According to transition-state theory on rev-vdW-DF2//r2SCAN+rVV10, the reaction [C4H10O2Si]H* + Hf(NMe2)4 → [C4H10O2Si]Hf(NMe2)3* + HNMe2 (Hf(NMe2)4 = tetrakis(dimethylamido)hafnium) at a full inhibitor layer of butyltrihydroxysilane (bound by Si(nBu)(OH)3 + H* → SiC4H11O2* + H2O; 2.8 per nm²), less one molecule per cell, on amorphous SiO2 film surface with an areal OH density of 4.1/nm² (1.45 nm² cell, gas at 10 Pa) (remark: not checked against measurements; from a constrained structure, not a true saddle; one patch of a glass that a learned potential made; the slab has a lower form; with estimated vibrations) has a log10 of the site-normalised net rate (s⁻¹) at 150 °C, parallel reactions not considered of 3.8, a log10 of the site-normalised net rate (s⁻¹) at 250 °C, parallel reactions not considered of 2.2 and a log10 of the site-normalised net rate (s⁻¹) at 350 °C, parallel reactions not considered of 1.0. According to HSE06 on r2SCAN geometries, an O atom (bonded to 2 In, 1 Ga and 1 Zn at 1.86 to 2.30 Å) in amorphous InGaZnO4 (cooled at 3 K/ps) (defect-free, quenched sample 7) (remark: such values missed their lab check; a learned potential made the glass) has an oxygen-17 quadrupolar coupling C_Q of -2.21 MHz.